First-principles data

gaseous SnOF (name: fluorooxotin) was studied in ωB97X-D3(BJ), where its zero-point energy equals 0.083 eV.
Within a collision-limit estimate on PBE0-D3(BJ) with Lindemann falloff, the gas-phase reaction RuOF → RuF + O (remark: not checked against measurements; a ground state's spin is unsure; spin-orbit coupling is treated only roughly) is found to have a log10 of an upper bound on the rate constant in s⁻¹ (300 °C, in 100 Pa of N2) of -34.7.
The reaction Si-N + H2 → Si-H + H-N of one molecule with one Si-N bond in Si36N22C28H54 model of a-SiCN:H at 39 at% H (at one 1.77 Å bond picked as typical, with the attacked Si bonded to 1 N and 3 C, and the leaving N to 3 Si at angles of 113° and 119° to the bond) was studied in transition-state theory on r²SCAN+rVV10 (remark: not checked against measurements; the glass is a bond-switching model; the highest of 2 saddles; no tunnelling or back reaction), where its log10 of the prefactor in s⁻¹ (including the zero-point term, 25 °C) equals 9.2, its log10 of the rate constant in s⁻¹ (once the molecule is beside the bond, 400 °C) equals -11.2, its log10 of the rate per bond in s⁻¹ (in equilibrium with the gas at 1 bar, 400 °C) equals -13.6, its log10 of the prefactor in s⁻¹ (including the zero-point term, 400 °C) equals 9.1, its log10 of the rate constant in s⁻¹ (once the molecule is beside the bond, 900 °C) equals -2.7 and its log10 of the rate per bond in s⁻¹ (in equilibrium with the gas at 1 bar, 900 °C) equals -5.0.
Within r²SCAN+rVV10, an isolated slab with 8 metal-atom layers built from bulk P42/nmc ZrO2 in the (112) orientation (indexed on a 3.6 × 3.6 × 5.2 Å cell, with 1 × (O replaced by 2 Cl) on each face per 37 Å² cell) (remark: not checked against measurements; it may have no barrier to the lower form; only metastable; the k-mesh can miss a band edge) is found to have an ionisation energy (mean of both faces) of 8.30 eV, an electron affinity (mean of both faces) of 4.41 eV and a theoretical band gap (counting any surface states) of 3.89 eV.